compound; symmetry; case; theory; remark; result
Sr2Cr3As2O2; C2; Te substituting for As, 1 in 8; r2SCAN meta-GGA; -; "DOS near E_F (about ±0.4 eV) 0.328 states/eV per atom; degree of spin polarisation around E_F 24.83 %; total spin magnetic moment of the cell 13.3 μ_B; largest local magnetic moment (spin contribution) 3.379 μ_B"
Hf3MnSc3Te2; No. 189; -; HSE06 hybrid DFT; -; "DOS near E_F (about ±0.4 eV) 0.516 states/eV per atom; degree of spin polarisation around E_F -2.74 %; largest local magnetic moment (spin contribution) 3.014 μ_B"
C3HfNbV; No. 156; -; DFT-LDA; -; DOS near E_F (about ±0.4 eV) 0.350 states/eV per atom
Ba2Sr7; No. 164; -; r2SCAN+rVV10; -; DOS near E_F (about ±0.4 eV) 1.426 states/eV per atom
isoferroplatinum (FePt3); -; scandium-on-iron substitution (Sc_Fe), site fraction 1/8; HSE06 hybrid DFT; not the ground state; "DOS near E_F (about ±0.4 eV) 0.351 states/eV per atom; degree of spin polarisation around E_F -22.99 %; total spin magnetic moment of the cell 38 μ_B; largest local magnetic moment (spin contribution) 3.872 μ_B"
Au2CuPd5; No. 55; neutral palladium vacancy (V_Pd) (site 1 of 3), 32-atom simulation cell; HSE06 hybrid DFT; -; DOS near E_F (about ±0.4 eV) 0.609 states/eV per atom
TiPt5P; P4/mmm; Hf substituting for Ti, 1 in 4; HSE06 hybrid DFT; -; DOS near E_F (about ±0.4 eV) 0.376 states/eV per atom
rock-salt indium phosphide; -; palladium-on-indium substitution (Pd_In), site fraction 1/16; optB86b-vdW; -; DOS near E_F (about ±0.4 eV) 0.468 states/eV per atom
dinickel silicide (Ni2Si); No. 62; platinum-on-nickel substitution (Pt_Ni) (site 1 of 2), site fraction 1/16; DFT (PBEsol); -; DOS near E_F (about ±0.4 eV) 0.407 states/eV per atom
HfN4Y2Zr; No. 10; neutral hafnium vacancy (V_Hf), 64-atom simulation cell; r2SCAN meta-GGA; doubtful; DOS near E_F (about ±0.4 eV) 0.161 states/eV per atom
As2BaIrMn; No. 119; neutral manganese-on-iridium antisite defect (Mn_Ir), 25-atom simulation cell; mBEEF; not the ground state; "DOS near E_F (about ±0.4 eV) 0.507 states/eV per atom; degree of spin polarisation around E_F 24.77 %; total spin magnetic moment of the cell 19.95 μ_B; largest local magnetic moment (spin contribution) 3.940 μ_B"
AgGe4La2Pt3; No. 115; neutral platinum vacancy (V_Pt) (4-fold site), 30-atom simulation cell; r2SCAN meta-GGA; -; DOS near E_F (about ±0.4 eV) 0.408 states/eV per atom
GePt2; No. 157; rhodium-on-germanium substitution (Rh_Ge) (site 1 of 2), site fraction 1/9; r2SCAN meta-GGA; -; DOS near E_F (about ±0.4 eV) 0.489 states/eV per atom
CuIn4MnSe8; No. 160; -; DFT-LDA; -; "DOS near E_F (about ±0.4 eV) 0.261 states/eV per atom; degree of spin polarisation around E_F 13.93 %; largest local magnetic moment (spin contribution) 3.728 μ_B"
C2GePTi4; No. 187; -; r2SCAN meta-GGA; -; DOS near E_F (about ±0.4 eV) 0.384 states/eV per atom
Au3La2RhZn4; No. 115; neutral zinc-on-gold antisite defect (Zn_Au) (4-fold site), 30-atom simulation cell; r2SCAN+SOC; -; DOS near E_F (about ±0.4 eV) 0.570 states/eV per atom